Calculated properties

Task: estimate the SevenNet-l3i5 (machine-learned potential) result for the (101) facet of Ti3Ru2 (P4/mmm) (film thickness 6.0 Å).
Answer: surface energy 2.12 J/m2

Task: estimate the DFT-LDA result for the (100) facet of YSc2N3 (P2_1/m) (film thickness 5.6 Å) (remark: doubtful: it includes the strain energy of another functional's geometry).
Answer: surface energy 2.97 J/m2

Task: estimate the hybrid DFT (HSE06) result for the (100) facet of YCoSn (Pnma) (film thickness 10.8 Å) (remark: doubtful: it includes the strain energy of another functional's geometry).
Answer: surface energy 1.47 J/m2

Q: What does BEEF-vdW give for the (11-20) facet of Zr2NiAsP (P6_3/mmc) (film thickness 7.6 Å) (remark: doubtful: it includes the strain energy of another functional's geometry)?
A: The surface energy is 1.75 J/m2.

Task: estimate the TM result for the (110) surface of AuAg5 (P4/mmm) (4.1 Å film) (remark: doubtful: it includes the strain energy of another functional's geometry).
Answer: surface energy 1.34 J/m2

Q: What does PET-OMAD-S+D3(BJ) (machine-learned potential) give for the (010) facet of In2Al2AsSb3 (P1) (film thickness 6.6 Å)?
A: The surface energy is 0.76 J/m2.

Q: What does PET-OMat-S (machine-learned potential) give for the (0001) surface of CoNi2 (P-3m1) (12.0 Å film)?
A: The surface energy is 1.89 J/m2.

Q: What does hybrid DFT (HSE06) give for the (110) surface of Sr3CaZn2 (P4mm) (10.9 Å film) (remark: doubtful: it includes the strain energy of another functional's geometry)?
A: The surface energy is 0.46 J/m2.